| Formula | System | Method | Remark | Result |
|---|---|---|---|---|
| bare m-HfO2(-111) | gain peak (mostly the rock of CH3 bonded to N; the highest in wavenumber of 3 such) in the infrared difference spectrum (after less before, reacting groups only, field normal to the surface, 20 cm-1 line width) of the step SiMe3(NMe2) → SiMe3* + NMe2*, 1.3 nm² cell | r2SCAN+rVV10 | such values missed their lab check in r2SCAN+rVV10; the product may have lower forms | vibrational frequency in the harmonic approximation 1205 cm⁻¹ |
| substitutional Al on an Ga site near the amorphous Al2O3/amorphous InGa3Zn2O8 interface | 2.1 Å into the amorphous InGa3Zn2O8 from interface 1 | HSE06 | one site in one model; shallow levels aren't counted | stable charge state across the a-InGa3Zn2O8 band gap 0.00 e |
| NH3 adsorbed on bare IrO2(110) | coverage 0.83 per nm², intact | RPBE | the thin slab distorts | shortest bond from adsorbate N to surface Ir 2.11 Å |
| amorphous In-Ga-Zn-O (In:Ga:Zn = 1:1:4) | O atom (bonded to 1 In and 3 Zn; 3.79 Å from the defect) at interstitial H (charge -1; as a hydroxyl; nearest metals Zn at 2.2 Å, Zn at 2.7 Å, In at 2.7 Å, Zn at 2.7 Å and Zn at 2.8 Å) | HSE06 on r2SCAN geometries | such values missed their lab check; a learned potential made the glass; it may ionize in a larger cell; metals trap two of the electrons, and in HSE06 such forms are almost never as stable as charge +1; the sign means little, as η is near 1 | NQCC C_Q for ¹⁷O 1.83 MHz |
| gaseous SnCl4 | name: tin tetrachloride | CCSD(T)//ωB97X-D3(BJ) | not checked against measurements | vertical IE 12.21 eV; IP_ad 11.36 eV; vertical electron affinity 1.24 eV; EA (adiabatic) 2.35 eV; VDE of the anion 3.64 eV |
| Ru(cyclo[CH2CHCHCHCHCH])(cymene) adsorbed on Ru(10-11) | cymene: p-cymene | rev-vdW-DF2 | - | shortest Ru_ads–Ru_surf distance 2.44 Å; shortest C–Ru bond length between adsorbate and surface 2.15 Å; shortest H–Ru bond length between adsorbate and surface 2.01 Å; d_max(C-C) within the adsorbate 1.54 Å; longest Ru–C bond in the adsorbed species 2.43 Å; longest Ru–H bond in the adsorbed species 1.95 Å |
| e + CoHF → F + CoH+ + 2e (dissociative ionization, gas phase) | - | PBE0-D3(BJ)//ωB97X-D3(BJ) | not checked against measurements | thermodynamic threshold energy at 0 K 12.89 eV |
| Cl-covered Si(001)-2×1 | band of the Ge-Si stretch of Si bonded to three Cl and Ge (mixed with the skeletal bend at Si bonded to three Cl and Ge; symmetric Si-Cl stretch of Cl bonded to Si; one mode per cell) at the reacting site after the step SiCl2(g) + Cl* → SiCl3* (at a surface Ge atom next to Ge), 2.4 nm² cell | rev-vdW-DF2 | the product may have lower forms | vibrational frequency in the harmonic approximation 311 cm⁻¹ |
| interstitial H in amorphous In-Ga-Zn oxide (In:Ga:Zn = 2:3:1) | - | HSE06 | a learned potential made the glass; not checked against measurements; the RPA puts such levels lower in energy; some of its traps are shallow in r2SCAN, and may ionise in a larger cell | transition energy E(+1/-1), standard deviation over sites 0.28 eV; standard deviation among sites of the charge-state transition level (+1/-1), after any energetically downhill hop in either charge state 0.26 eV |
| gas-phase dissociative electron attachment e⁻ + SnH3(NMe2) → SnH2(NMe2) + H⁻ | - | B2GP-PLYP-D3(BJ)//ωB97X-D3(BJ) | not checked against measurements | thermodynamic threshold energy at 0 K 2.38 eV |
| initially bare TiN(100), after adsorbing 16.8 H per nm² | 0.71 nm² cell | r2SCAN+rVV10 | a rebuilt layer, which a real surface needn't reach; from a provisional projection | average ICOHP of the intact N–Ti back bonds before surface modification (lifted surface N bonded to 3 added H) -3.38 eV; average ICOHP of the intact N–Ti back bonds after modification for a lifted surface N atom bonded to 3 added H -2.80 eV |
| wurtzite-structure GaN containing 16.7 at.% magnesium and 16.7 at.% germanium relative to total cations | stress-free, one quasi-random Ga32Mg8Ge8N48 cell, single domain | HSE06 | the same calculation in r2SCAN+rVV10 missed its lab check | piezoelectric charge constant d33 3.3 pm/V; piezoelectric charge constant d31 -1.6 pm/V; piezoelectric charge constant d15 -3.2 pm/V; d33,f (clamped film, along c) 2.44 pm/V |
| electron-induced dipolar dissociation of gaseous BBr3(CO) into Br⁻ and BBr2(CO)⁺ | - | r2SCAN-D4//ωB97X-D3(BJ) | not checked against measurements | thermodynamic threshold energy at 0 K 7.30 eV |
| gaseous GeHI3 | name: triiodogermane | ωB97M-V without VV10//ωB97X-D3(BJ) | not checked against measurements | mean static electronic polarizability volume α′ 20.5 Å^3 |
| beta-trisilicon tetranitride | germanium substituting for silicon (Ge_Si), charge -1, spin 1/2, about Cs symmetry, nucleus: Ge with 4 N at 1.88 to 1.92 Å, part of the defect and with the most spin | HSE06 | this charge is never the stable one; the isotropic part lacks core polarization | ⁷³Ge hyperfine principal value A1 (ordered by increasing magnitude) -615 MHz; principal HFCC A(⁷³Ge), intermediate in magnitude -619 MHz; principal component of A(⁷³Ge) with the largest absolute value -647 MHz |
| amorphous In-Ga-Zn oxide (In:Ga:Zn = 3:1:2) | mean spectrum of 8 random O atoms, defect-free, quenched sample 4, 1 eV broadening, energy scale calibrated to ZnO's measured peak | r2SCAN with a full core hole | such values missed their lab check; a learned potential made the glass | onset energy of the oxygen K-edge NEXAFS spectrum at the 0.25 Mb level 531.46 eV; centroid energy of the O K-edge absorption spectrum between 528 and 548 eV 538.47 eV; energy of the 1st of 2 peaks in the oxygen K-edge X-ray absorption spectrum 534.5 eV; energy of the 2nd of 2 maxima in the oxygen K-edge X-ray absorption spectrum 537.3 eV |
| the gas-phase dissociative electron attachment e⁻ + Me2SO → CH3SO⁻ + CH3 | parent molecule: dimethyl sulfoxide | r2SCAN-D4//ωB97X-D3(BJ) | not checked against measurements | thermodynamic threshold energy at 0 K 1.16 eV |
| OH-terminated amorphous SiO2 (4.1 OH nm⁻²) | band of the bend of OH bonded to Si (mixed with the Si-O stretch of OH bonded to Si; the lower in wavenumber of 2 such; one mode per cell) at the reacting site before the step O-H* + O-SiCl3* → (O)2SiCl2* + HCl (earlier: SiCl4 binds at O-H and loses Cl as HCl), 1.5 nm² cell | rev-vdW-DF2 | such values missed their lab check in r2SCAN+rVV10; one small patch, and a learned potential made the glass | vibrational frequency in the harmonic approximation 959 cm⁻¹ |
| LaF3(0001) facet | reaction La* + F* + Ga(NMe2)3(g) → La(NMe2)* + GaF(NMe2)2(g) at a top La atom (originally bonded to 9 F), 1.33 nm² cell | RPBE//r2SCAN+rVV10 | not checked against measurements | ΔE of ligand uptake 1.33 eV |
| oxygen vacancy near the a-Al2O3/a-InGaZn4O7 interface | 2.6 Å into the amorphous InGaZn4O7 from interface 2, at a site bonded to 3 In | TASK | one site in one model; shallow levels aren't counted; a lower structure may be missing | most stable defect charge state with the Fermi energy at the amorphous InGaZn4O7 valence-band edge 2 e; stable defect charge for the Fermi level at the bottom of the conduction band of amorphous InGaZn4O7 0.00 e |
| interstitial F in amorphous In-Zn oxide (In:Zn = 2:1) | at a site where it rests at charge -1 as a fluoride ion, with F bonded to In at 2.19 Å, In at 2.22 Å, Fermi level at the conduction band minimum, against ½F2 | r²SCAN | a learned potential made the glass; not checked against measurements; one site in one model | defect formation energy, q = -1 -2.76 eV |
| interstitial Cu in borosilicate glass at 4 B : 15 Si | charge -1, Fermi level at mid-gap, mean over cells' lowest sites | r²SCAN | not checked against measurements; the glass is a bond-switching model | E_sol (ref. bulk Cu) 4.85 eV; solution energy relative to a free Cu atom 0.96 eV |
| amorphous InGaZnO4 | O atom (bonded to 1 In, 1 Ga and 2 Zn; 3.03 Å from the defect) at an O vacancy (charge 0; the missing O was bonded to 1 In and 3 Zn; nearest metals Zn at 1.6 Å, In at 1.7 Å, Zn at 1.8 Å, Zn at 2.8 Å and Zn at 3.3 Å) | r²SCAN | such values missed their lab check; a learned potential made the glass; includes a lasting rearrangement of the glass | NQCC C_Q for ¹⁷O 2.15 MHz; EFG tensor asymmetry 0.70 |
| Σ13(510)[001] symmetric tilt GB in fcc Cu | - | LAK + Landauer transport | the same calculation in r2SCAN missed its lab check | AR 0.115 fΩ m²; mean electron reflection probability 11.5 %; Landauer–Büttiker conductance per unit area 0.9970 ×10¹⁵ S/m² |